Calculated properties

rock salt BaS (space group Fm3̄m), (0 0 1) slab, 16.1 Å film | HSE06@PBE | electron affinity 1.9 eV; vs experiment: BaS (cubic, Fm-3m): electron affinity 0.84 eV (800 K)
Mo₃TeSe₅, ultrathin sheet | PBE0@PBE (remark: doubtful) | electron affinity 3.0 eV
InSb, (1 1 0) slab, 4.7 Å film | revPBE | electron affinity 3.6 eV; vs experiment: electron affinity 4.59 eV (single crystal, (110) face, photoelectric threshold minus gap)
ordered GeS₀.₅Se₀.₅ (space group Pmc2₁), ultrathin sheet, 4 layers | DFT-LDA (remark: doubtful) | electron affinity 3.8 eV
AgTlSe (space group Pnma), (0 1 0) slab, 4.7 Å film | DFT (PBE) | electron affinity 2.9 eV
antifluorite K₂S, (1 1 1) slab, 4.2 Å film | TPSS | electron affinity 1.0 eV
GaAl₂P₂As (space group P3m1), (112̄0) slab, 7.8 Å film | DFT (PBEsol) | electron affinity 4.3 eV
9R-ZnS, (112̄0) slab, 5.8 Å film | DFT (r2SCAN) | electron affinity 3.3 eV; vs experiment: ZnS (zincblende, F-43m): electron affinity 3.9 eV